First-principles data

r²SCAN run on CoLuOP (P4/nmm), ε_biax = +1.5% in the (001) plane finished: strain normal to the (001) plane = -1.434 %